{"compound": "amorphous indium gallium zinc oxide with an atomic ratio of In:Ga:Zn = 3:2:1", "system": "O atom (bonded to 3 In; 1.90 Å from the defect) at interstitial H (charge +1; as a hydroxyl; nearest metals Ga at 2.4 Å, In at 2.5 Å, In at 2.8 Å, In at 2.9 Å and In at 3.0 Å)", "method": "r²SCAN", "remark": "such values missed their lab check; a learned potential made the glass", "quadrupole coupling C_Q of ¹⁷O [MHz]": 3.61, "field-gradient asymmetry η": 0.38}
{"compound": "amorphous indium gallium zinc oxide with an atomic ratio of In:Ga:Zn = 4:1:1", "system": "O atom (bonded to 4 In; to 2 In and 1 Ga without the defect; 1.73 Å from the defect) at an O vacancy (charge +2; the missing O was bonded to 4 In; nearest metals In at 2.0 Å, In at 2.3 Å, In at 2.5 Å, In at 2.6 Å and In at 3.1 Å)", "method": "HSE06 on r2SCAN geometries", "remark": "such values missed their lab check; a learned potential made the glass; includes a lasting rearrangement of the glass", "quadrupole coupling C_Q of ¹⁷O [MHz]": 3.93}